At the r²SCAN+SOC level, a (0001)-oriented Ti2VMo2 surface [#166] (9.0 Å thin film) shows a work function of 3.49 eV.
According to N12, Ba2Sr3Nb4O15 [P3m1] (remark: doubtful: it includes the strain energy of another functional's geometry) has a formation energy of -2.89 eV/atom.
At the GGA-PBEsol level, Nb7Ir6 [#166] shows a density of states within about 0.4 eV of the Fermi level of 0.851 states/eV per atom, a shear modulus (Hill average) of 128.2 GPa, a Young's modulus (Hill average) of 332.1 GPa, an elastic constant C11 of 477.5 GPa, an elastic constant C12 of 167.1 GPa and an elastic constant C13 of 168.5 GPa.
At the r²SCAN level, Ba2Ir3O8 [#12] shows a lattice constant a of 11.93 Å, a lattice constant b of 6.448 Å, a lattice constant c of 5.445 Å, a density of 8.286 g/cm³, a mean distance to the nearest neighbour of 2.087 Å and a β of the conventional cell of 110.4 °.
Experimentally, AgAlO2 (β, cristobalite type) has a band gap of 2.95 eV. At the optB86b-vdW level, 2H-silver aluminate shows a theoretical widest gap near the Fermi level of 1.575 eV and a theoretical gap between filled and empty levels of 1.575 eV.
According to r²SCAN, a neutral Au vacancy in Ca2AuAg [#225] (32-atom cell, chemical potentials of the pure elements) has a formation energy of 1.85 eV.
According to AM05, a neutral Mg vacancy (site 1 of 3) in Mg3Cd3S4Te2 [#6] (simulation box of 24 atoms) (remark: doubtful: the moment doesn't fit the electron count, so bands are partly filled on this k-mesh) has a net spin moment of the cell of 1.037 μB and a largest spin moment on one atom of 0.171 μB.
At the HSE level, CoCuPt2NiAl5 [Amm2] shows a theoretical band gap of 0.00 eV.
At the HSE level, a Ba-for-Rb substitution in RbICl [#2] (site fraction 1/10) shows a lattice constant a of 4.652 Å, a lattice constant b of 4.640 Å, a lattice constant c of 12.05 Å, a mean distance from the doped site to its 5 nearest neighbours of 3.081 Å and a change in volume per atom of -1.007 %.
According to DFT-LDA, a (0 0 1)-oriented NbGe surface [#198] (7.6 Å thin film) (remark: doubtful: it includes the strain energy of another functional's geometry) has a surface energy of 1.97 J/m2.
According to DFT-LDA, B2 CoGa [#221] has a density of states within about 0.4 eV of the Fermi level of 0.631 states/eV per atom.
According to r²SCAN, Y8Co3IrPd2 [#6] has a density of states within about 0.4 eV of the Fermi level of 0.541 states/eV per atom and an energy of mixing from Y4Ir2Pd and Y4Co2Pd in the R-3m structure of 1.962 meV/atom.
At the OFR2 level, a neutral native In interstitial in In2Te [#164] (54-site supercell, μ_In at the In-rich limit) (remark: doubtful: it includes the strain energy of another functional's geometry) shows a formation energy of 0.82 eV.
At the OFR2 level, a (0 0 1)-oriented AuIn surface [#63] (12.8 Å thin film) (remark: doubtful) shows a density of states within about 0.2 eV of the Fermi level of 0.376 states/eV per atom.
According to r²SCAN, a (1 1 0)-oriented V2Mo surface [#139] (8.5 Å thin film) has a work function of 4.75 eV.
At the HSE level, Rb4AlInGa4 [Imm2] shows a mean distance from Ga to its 4 nearest neighbours of 2.739 Å.